DFT-PBEsol run on anatase TiO2 with 1 Ba for Ti and 2 interstitial H in 16 formula units, lowest arrangement found, stress-free, space group C2, the ideal anatase cell's axes a ≤ b (remark: not checked against measurements) finished: unit cell parameter a = 3.756 angstrom, lattice constant b = 3.756 angstrom, length of lattice vector c = 10.233 angstrom, V per formula unit = 36.10 Å3, greatest deviation of any interaxial angle from 90° = 0.1 °
DFT-PBEsol run on layered hexagonal (held flat) Zn0.67Mg0.33O with Sr on 8.33% of the cation sites, stress-free, one quasi-random Zn28Mg16Sr4O48 cell (remark: not checked against measurements) finished: a lattice parameter = 3.508 angstrom, unit-cell dimension along the c axis = 4.444 angstrom
DFT (LDA) run on Hf-alloyed CaTiO3 perovskite with 6 Hf on the Ti sublattice per 8 formula units, one quasi-random cell, stress-free, space group P1, pseudocubic axes a ≤ b ≤ c (remark: not checked against measurements) finished: unit cell parameter a = 3.885 angstrom, lattice constant b = 3.897 angstrom, length of lattice vector c = 3.919 angstrom, V per formula unit = 59.30 Å3, average M–X–M angle between connected octahedra = 146.4 °, greatest deviation of any interaxial angle from 90° = 2.0 °
DFT (LDA) run on perovskite BaTiO3 with 2 Sn for Ti in 8 formula units, one quasi-random cell, stress-free, space group Cm, pseudocubic axes a ≤ b ≤ c (remark: not checked against measurements) finished: unit cell parameter a = 3.972 angstrom, lattice constant b = 3.972 angstrom, length of lattice vector c = 4.016 angstrom, V per formula unit = 63.37 Å3, average M–X–M angle between connected octahedra = 174.8 °, greatest deviation of any interaxial angle from 90° = 0.1 °